First-principles data

Within DFT (r2SCAN), Lu3Co (Pnma) is found to have a G-modulus of 23 GPa and an elastic modulus of 61 GPa.